Ti$_3$Fe$_6$Sn$_2$C in P$\bar{3}$m1 was studied in DFT (PBEsol), where its near-Fermi-level density of states (DOS, window half-width ≈ 0.4 eV) equals 0.587 states/eV per atom.
Within DFT-LDA, Mo$_3$IrO$_8$ in R$\bar{3}$ (-2.4% biaxial strain in the (0001) plane) is found to have a near-Fermi-level density of states (DOS, window half-width ≈ 0.4 eV) of 0.610 states/eV per atom, a spin polarization near E$_F$ of 15.12 % and a largest on-site spin moment of 0.886 μ_B.
Mg$_{14}$SiSb in Amm2 was studied in DFT (PBE), where its near-Fermi-level density of states (DOS, window half-width ≈ 0.4 eV) equals 0.421 states/eV per atom.
Within DFT (PBEsol), Mg$_2$Mn$_3$AlTe$_8$ in R$\bar{3}$m is found to have a near-Fermi-level density of states (DOS, window half-width ≈ 0.4 eV) of 0.453 states/eV per atom, a spin polarization near E$_F$ of 26.66 % and a largest on-site spin moment of 3.649 μ_B.
Within PBE+D3(BJ), ordered WSe$_{0.25}$Te$_{1.75}$ in Pm (+1.12% shear strain between [001] and [010]) is found to have a near-Fermi-level density of states (DOS, window half-width ≈ 0.4 eV) of 0.285 states/eV per atom, an E(ε) − E(0) of 0.344 meV/atom and a shear component of the stress tensor of 0.411 GPa.
Within DFT (PBEsol), MoCrO4 in Cmmm (remark: doubtful: this method may have relaxed the cell to another structure than the given one) is found to have a near-Fermi-level density of states (DOS, window half-width ≈ 0.4 eV) of 0.234 states/eV per atom and a largest on-site spin moment of 2.493 μ_B.
MoReS3Se in Pm (+2% biaxial strain in the (001) plane) was studied in PBE+D3(BJ), where its near-Fermi-level density of states (DOS, window half-width ≈ 0.4 eV) equals 0.445 states/eV per atom, its E(ε) − E(0) equals 7.044 meV/atom and its average in-plane stress (σ$_{xx}$ + σ$_{yy}$)/2 (tensile > 0) equals 3.041 GPa.
Within r2SCAN meta-GGA, RuCoNi2Si8 in R3m (at 6 GPa) is found to have a near-Fermi-level density of states (DOS, window half-width ≈ 0.4 eV) of 0.230 states/eV per atom.
In$_3$Ga$_3$N$_4$Sb$_2$ in P3m1 was studied in DFT-LDA, where its near-Fermi-level density of states (DOS, window half-width ≈ 0.4 eV) equals 0.244 states/eV per atom.
tellurium in Pm$\bar{3}$m was studied in RPBE+D3, where its near-Fermi-level density of states (DOS, window half-width ≈ 0.4 eV) equals 0.581 states/eV per atom and its structural energy difference relative to the P3121 form equals 42.90 meV/atom.
IrTe2 in Pa-3 (+3% uniaxial strain along [111]) was studied in DFT (PBE), where its near-Fermi-level density of states (DOS, window half-width ≈ 0.4 eV) equals 0.670 states/eV per atom, its E(ε) − E(0) equals 7.751 meV/atom and its uniaxial tensile stress (negative in compression) equals 3.552 GPa.
PdNi$_7$Ge$_4$Si$_4$ in Pm (+1.6% uniaxial strain along [001]) was studied in r2SCAN meta-GGA, where its near-Fermi-level density of states (DOS, window half-width ≈ 0.4 eV) equals 0.301 states/eV per atom, its E(ε) − E(0) equals 1.231 meV/atom and its uniaxial tensile stress (negative in compression) equals 1.989 GPa.
ZrTi2N3 in Cmmm was studied in MS2, where its near-Fermi-level density of states (DOS, window half-width ≈ 0.4 eV) equals 0.393 states/eV per atom.
Within r2SCAN meta-GGA, BaZrIr$_6$Si$_4$ in P6/mmm is found to have a near-Fermi-level density of states (DOS, window half-width ≈ 0.4 eV) of 0.320 states/eV per atom.
NiFe in R$\bar{3}$m was studied in DFT (PBEsol), where its near-Fermi-level density of states (DOS, window half-width ≈ 0.4 eV) equals 1.394 states/eV per atom and its largest on-site spin moment equals 1.520 μ_B. As measured, Fe0.5Ni0.5 (alloy, Fm-3m) has an ordered moment of 2.54 μB (single crystal, for Fe, 300 K, disordered, neutron scattering).
AuNiSe2 in Amm2 (at 6 GPa) was studied in DFT (PBEsol), where its near-Fermi-level density of states (DOS, window half-width ≈ 0.4 eV) equals 0.660 states/eV per atom.
MoPt$_2$Si$_3$ in Pmc2$_1$ was studied in DFT (PBE), where its near-Fermi-level density of states (DOS, window half-width ≈ 0.4 eV) equals 0.210 states/eV per atom.
Within revPBE, CaMg$_4$Mn in P$\bar{6}$m2 is found to have a near-Fermi-level density of states (DOS, window half-width ≈ 0.4 eV) of 0.719 states/eV per atom, a spin polarization near E$_F$ of -25.28 % and a largest on-site spin moment of 4.467 μ_B.
TiNiAl in Amm2 was studied in DFT (PBE), where its near-Fermi-level density of states (DOS, window half-width ≈ 0.4 eV) equals 0.903 states/eV per atom, its spin polarization near E$_F$ equals 11.61 % and its largest on-site spin moment equals 0.503 μ_B.
CaMg4Y in P-6m2 (-0.8% biaxial strain in the (0001) plane) was studied in DFT (PBE), where its near-Fermi-level density of states (DOS, window half-width ≈ 0.4 eV) equals 0.826 states/eV per atom.
ordered Ta$_{0.5}$Nb$_{0.5}$O$_2$ in P2$_1$/c (-3% uniaxial strain along [100]) was studied in DFT (PBE), where its near-Fermi-level density of states (DOS, window half-width ≈ 0.4 eV) equals 0.429 states/eV per atom.
AlP5N6 in P-6m2 was studied in PBEsol+D3(BJ), where its near-Fermi-level density of states (DOS, window half-width ≈ 0.4 eV) equals 0.285 states/eV per atom.
SnC8Si in P1 was studied in r2SCAN meta-GGA, where its near-Fermi-level density of states (DOS, window half-width ≈ 0.4 eV) equals 0.060 states/eV per atom.
Within SCAN, Ta$_4$Co$_7$Cu in C2/m (+1% biaxial strain in the (100) plane) is found to have a near-Fermi-level density of states (DOS, window half-width ≈ 0.4 eV) of 1.173 states/eV per atom, an E(ε) − E(0) of 4.577 meV/atom and an average in-plane stress (σ$_{xx}$ + σ$_{yy}$)/2 (tensile > 0) of 4.862 GPa.